DFT results

Within PW91, a nanosheet of ordered W0.5Mo0.5Te2 (biaxial in-plane strain ε = -0.8%) is found to have a theoretical energy band gap of 1.12 eV.